| compound | space group | functional | remark | heat of formation [eV atom⁻¹] |
|---|---|---|---|---|
| GeZr3O8 | I-42m | HSE | doubtful: it includes the strain energy of another functional's geometry | -3.12 |